Calculated properties

## cubic La11Ru12C18 (I-43m)
r2SCAN results
volume: 16 Å³/atom

## orthorhombic KGeH3 (germylpotassium) (Pnma)
r2SCAN results
volume: 17 Å³/atom

## CuSnTeO6 (C2/c)
r2SCAN+U results
volume: 12 Å³/atom

## SrEu2UO6 (P21/c)
r2SCAN results
volume: 16 Å³/atom

## tetragonal Pt4AuZn5 (P4/mmm)
r2SCAN results
volume: 14 Å³/atom

## orthorhombic NdCo2In (Pmma)
r2SCAN results
volume: 19 Å³/atom

## tetragonal CaAu4Al2 (I4/mmm)
r2SCAN results
volume: 18 Å³/atom

## tetragonal BiSn5Te4 (I4/mmm)
r2SCAN+rVV10 results
volume: 31 Å³/atom

## orthorhombic Sc6FeCo5 (Immm)
r2SCAN results
volume: 16 Å³/atom

## monoclinic KBaBiPoO6 (P2_1/m)
r2SCAN results
volume: 16 Å³/atom

## Mg3Ag2Ga4Al2 (P-3m1)
r2SCAN results
volume: 19 Å³/atom

## orthorhombic ScNi4Si (Cmmm)
r2SCAN results
volume: 12 Å³/atom

## triclinic AsS5Cl (P1)
r2SCAN+rVV10 results
volume: 26 Å³/atom

## tetragonal VRh6Sb (P4/mmm)
r2SCAN results
volume: 14 Å³/atom

## orthorhombic Rb2KU2O7 (Cmcm)
r2SCAN+U results
volume: 18 Å³/atom

## orthorhombic Li5BS4 (Pmmn)
r2SCAN results
volume: 16 Å³/atom